Computed values

crystal; symmetry; case; theory; remark; result
Mn2SnS4; Cmmm; -1.2% biaxial strain in the (001) plane; WC; doubtful; density of states N(E) averaged over approximately E_F ± 0.2 eV 0.099 states/eV per atom
β-RuNb; -; -; PBEsol+SOC; -; "density of states N(E) averaged over approximately E_F ± 0.2 eV 1.527 states/eV per atom; average v_F 3.414 10⁵ m/s"
ThRu2Ge2; I4/mmm, no. 139; -; rev-vdW-DF2; -; density of states N(E) averaged over approximately E_F ± 0.2 eV 0.480 states/eV per atom
AlB2-type LuB2; -; (0001)-plane biaxial strain: -1%; r²SCAN; -; "density of states N(E) averaged over approximately E_F ± 0.2 eV 0.267 states/eV per atom; average v_F 7.244 10⁵ m/s; E_strain 3.760 meV per atom; average in-plane stress (σ_xx + σ_yy)/2 (tensile > 0) -4.851 GPa"
NbSeTe; P-6m2, no. 187; -; LDA; -; density of states N(E) averaged over approximately E_F ± 0.2 eV 1.068 states/eV per atom
ordered Na0.5Rb0.5Au; Fm-3m, no. 225; -; rev-vdW-DF2; -; "density of states N(E) averaged over approximately E_F ± 0.2 eV 0.078 states/eV per atom; single-crystal elastic constant C11 28.76 GPa; single-crystal elastic constant C12 15.45 GPa; single-crystal elastic constant C44 -5.06 GPa"
BiP6; C2/m, no. 12; +1% strain applied along the [001] axis; PBEsol; -; "density of states N(E) averaged over approximately E_F ± 0.2 eV 0.406 states/eV per atom; E_strain 0.216 meV per atom; uniaxial normal stress (compression negative) 0.418 GPa"
Co3PdSi4; R3, no. 146; -; PBEsol; -; density of states N(E) averaged over approximately E_F ± 0.2 eV 0.434 states/eV per atom
TaPbPCl; -; freestanding sheet; RPBE; -; density of states N(E) averaged over approximately E_F ± 0.2 eV 0.312 states/eV per atom
Pb2TiTaO6; Fm-3m, no. 225; pressurized to 4 GPa; r²SCAN; -; density of states N(E) averaged over approximately E_F ± 0.2 eV 0.286 states/eV per atom
HfPt2CoSi4; Pm; -; LAK; -; density of states N(E) averaged over approximately E_F ± 0.2 eV 0.287 states/eV per atom
TaRuRhCo; Pmmm; -; LDA; -; "density of states N(E) averaged over approximately E_F ± 0.2 eV 0.967 states/eV per atom; average v_F 3.680 10⁵ m/s"